1. Cu4GeSiO8 (space group P3m1): MACE-MPA-0 (machine-learned potential) cell volume per atom 11 Å3/atom